Computed values

Zr6CN3 [R3], neutral C-on-N antisite (site 3 of 3), 30-atom cell, from the pure elements by r2SCAN meta-GGA => E_f 2.05 eV
Ga5AlP3N3 [Cm] by SevenNet-l3i5 (machine-learned potential) => Hill-averaged shear modulus GH 37.49 GPa, modulus of elasticity (Hill average) 97.87 GPa, maximum zone-centre phonon frequency ω_max of the modelled cell 476.4 cm⁻¹, enthalpy of mixing ΔH_mix from the Cm end members Ga₅AlN₆ and Ga₅AlP₆ 238.0 meV/atom, Poisson's ratio (Voigt–Reuss–Hill average) 0.305, calculated Vickers hardness (empirical relation) 5.661 GPa